Calculated properties

- a-InGaZnO (In:Ga:Zn = 3:1:2), O atom (neighbours Zn at 1.98 Å (which has 5 O), In at 2.06 Å (5 O), In at 2.18 Å (5 O); 3.78 Å from the defect) at an O vacancy with one H 4.4 Å away (charge -1; as H on metal; the missing O was bonded to 3 In; the metals nearest to the vacant site are In at 1.5 Å, In at 2.2 Å, Ga at 2.5 Å, In at 2.7 Å and In at 3.5 Å): DFT-r2SCAN (remark: such values missed their lab check; a learned potential made the glass; it may ionize in a larger cell; metals trap two of the electrons, and in HSE06 such forms are almost never as stable as charge +1; includes a lasting rearrangement of the glass) quadrupole coupling C_Q of ¹⁷O 5.31 MHz, field-gradient asymmetry η 0.50
- bare Ta(110), ordered monolayer of the phosphonic acid C6H7O3P (R-PO(OH)2 → RPO3H* + ½ H2, R = phenyl), 4.35 molecules per nm², 2 per cell: BEEF-vdW on rev-vdW-DF2 geometries (remark: not checked against measurements; a ring has leant over, and binds through its carbons; a proton has passed between the heads, so the equation gives their average form) reaction energy per molecule (from the uncoated surface and the gas, negative if favourable) -2.60 eV
- 4H-CSi, O at an interstitial site adjacent to H at an interstitial site ($\mathrm{O_{i}}$–$\mathrm{H_{i}}$), net spin 1 μB at charge 0 and 0 μB at charge -1, in a metastable form at charge 0: HISS + one-dimensional multiphonon theory with HSE06 coupling (remark: one charge is never the lowest (negative U); other routes probably dominate; such values missed their lab check badly, and real capture can be far faster) direct multiphonon capture cross-section at 300 K (electron capture at charge 0) 4e-21 cm², direct multiphonon capture cross-section at 300 K (hole capture at charge -1) 7.1e-15 cm²
- fluorite CaF$_{2}$, Ca-site Rh ($\mathrm{Rh_{Ca}}$): DFT-r2SCAN Bader charge of the Rh atom (defect charge +3) 2.20 e, Bader charge of the Rh atom (defect charge +2) 2.02 e, Bader charge of the Rh atom (defect charge +1) 1.69 e, Bader charge of the Rh atom (defect charge 0) 1.42 e, Bader charge of the Rh atom (defect charge -1) 0.79 e, Bader charge of the Rh atom (defect charge -2) 0.10 e
- IrH(CO)$_{4}$* dissociation to Ir(CO)$_{4}$* + H* on O/Ir(111) with 7.8 O atoms/nm², 1.03 nm² cell: rev-vdW-DF2 (remark: this method missed its lab check on clean surfaces' barriers; the layer rearranges into a higher form than its reference, and a lower one may exist; an adsorbed state may be short-lived) activation barrier from the adsorbed reactant 0.02 eV
- polar Pca2₁ HfO$_{2}$ containing Y on 6.25% of cation sites together with compensating O-site vacancies on 1.56% of O sites, (001) film at -1% biaxial strain, one quasi-random Hf30Y2O63 cell, uniform polarization reversal through the tetragonal structure: DFT-r2SCAN (remark: not checked against measurements) switching barrier 70.7 meV per formula unit, energy of the reversed state relative to the start, with the dopants left in place 18.8 meV per formula unit, spontaneous polarization (half the charge switched along c) 50.3 μC/cm²
- a-InGaZnO (In:Ga:Zn = 2:1:2), O atom (bonded to 1 In, 1 Ga and 1 Zn; to 1 In, 1 Ga and 2 Zn without the defect; 2.46 Å from the defect) at an O vacancy holding two H (charge 0; as two H on metals; the missing O was bonded to 2 In and 1 Zn; nearest metals Zn at 2.0 Å, In at 2.1 Å, Zn at 2.9 Å, In at 3.1 Å and Zn at 3.4 Å): LAK on r2SCAN geometries (remark: such values missed their lab check; a learned potential made the glass; includes a lasting rearrangement of the glass) quadrupole coupling C_Q of ¹⁷O 5.43 MHz
- free-standing β-Ga$_{2}$O$_{3}$ (010) slab (C2/m phase) with 10 cation layers, indexed on a 12.2 × 3.0 × 5.8 Å cell, with 2 × (O replaced by 2 Cl) on each face per 69 Å² cell: r2SCAN+rVV10 (remark: not checked against measurements) change from the bulk in the spacing between cation layers 1 and 2 (counted from the surface, mean of both faces) 14.6 %, change from the bulk in the spacing between cation layers 2 and 3 (counted from the surface, mean of both faces) -6.0 %, change from the bulk in the spacing between cation layers 3 and 4 (counted from the surface, mean of both faces) 4.2 %, change from the bulk in the spacing between cation layers 4 and 5 (counted from the surface, mean of both faces) -2.5 %, change from the bulk in the spacing between cation layers 5 and 6 (counted from the surface, mean of both faces) 2.1 %
- monoclinic O$_{2}$Zr (P2$_{1}$/c), F at an interstitial site adjacent to Zr-site Nb ($\mathrm{F_{i}}$–$\mathrm{Nb_{Zr}}$), charge -2, spin 1, about C1 symmetry, nucleus: O with 3 Zr at 2.15 to 2.26 Å and 1 Nb at 2.18 Å, 2.18 Å from the atom with the most spin: r2SCAN on HSE06 geometries quadrupole coupling eQVzz/h of ¹⁷O 1.00 MHz, net spin on the atom (in its Voronoi cell) 0.064 electrons
- Mo substituting for Ti at the (131) twin boundary in C54 TiSi2, 1.37 solute atoms per nm², with a the shortest axis and c the longest: DFT-r2SCAN (remark: the solute's site lies off the boundary plane) shortest Mo-Si distance 2.54 Å, shortest Mo-Ti distance 3.16 Å, Bader charge of the Mo solute 0.23 e, expansion normal to the boundary, relative to the clean one -0.02 Å
- low-cristobalite SiO$_{2}$ (101) facet terminated by single silanols at 4.9/nm², C atom (in a molecule with no bond to the surface; bonded to O and Co; one of 6 alike) of intact adsorbed dicobalt hexacarbonyl tert-butylacetylene, coverage 0.61 per nm²: PBEsol ΔSCF on r2SCAN+rVV10 geometries (remark: not checked against measurements; less sure, as electrons probably drifted into a level that the hole pulls down) core-level C 1s binding-energy shift (relative to C bonded to O and Co in gaseous CCTBA, a mean over 6 such atoms) -0.40 eV
- hydroxylated (0001) face of La$_{2}$O$_{3}$ in the hexagonal phase with an areal density of 10.0 OH per nm², band of the symmetric C-H stretch of CH3 bonded to Si (3 modes per cell) at the reacting site after the step O-H* + SiMe3(NMe2) → O-SiMe3* + HNMe2, 1.2 nm² cell: rev-vdW-DF2 (remark: such values missed their lab check in r2SCAN+rVV10; one of several forms of this termination; the product may have lower forms) harmonic wavenumber (intensity-weighted mean) 2913 cm-1
- polar Pca2₁ phase of ZrO$_{2}$ doped with N on 3.12% of anion sites and compensated by vacancies on 1.56% of O sites, (001) film at 0% biaxial strain, Zr32O61N2 cell, uniform polarization reversal with oxygen crossing the cation planes, through Pbcm: DFT-PBEsol (remark: the same calculation in r2SCAN+rVV10 missed its lab check; real films switch at far lower fields) intrinsic coercive field from the path's steepest slope (forward) 16.2 MV/cm, intrinsic coercive field from the path's steepest slope (backward) 15.5 MV/cm
- GaAs(001)-β2(2×4), clean, reaction Sb(CH3)3(g) → Sb(CH3)2* + CH3* (dissociative adsorption; Sb(CH3)2 goes to the As atom and CH3 to the Ga atom) at a threefold atom at the trench's edge and the dimer atom that it bears (bare Ga and bare As), 2.55 nm² cell: transition-state theory on RPBE//r2SCAN+rVV10 (remark: r2SCAN+rVV10 missed its lab check on barriers; a higher saddle may lie on the way; a lower path may exist) log10 of the rate of crossing the barrier in s⁻¹ (from the gas at 1 Torr, per free site, 400 °C) -11.9, log10 of the rate of crossing the barrier in s⁻¹ (from the gas at 1 Torr, per free site, 550 °C) -9.6, log10 of the rate of crossing the barrier in s⁻¹ (from the gas at 1 Torr, per free site, 700 °C) -8.0
- supported Co_3 cluster on NH$_{2}$- and NH-covered β-Si$_{3}$N$_{4}$(10$\bar{1}$0) (4.5 and 4.5 per nm², respectively), unreacted with the surface: r2SCAN+rVV10 (remark: this method missed its lab check; may include a change of the surface itself; an atom lies within the surface; the flat form isn't level) energy of the heaped or upright form less the flat-lying form 0.34 eV
- bulk GaSb (F-43m) in which C substitutes for 6.25% of the Sb (N_C = 1.1×10²¹ cm⁻³), periodic array of neutral dopants, at the undoped r2SCAN+rVV10 lattice, no spin-orbit coupling: HSE06 on r2SCAN geometries (remark: this method missed its lab check) computed change in the band gap on doping (between the host-like band edges) -0.489 eV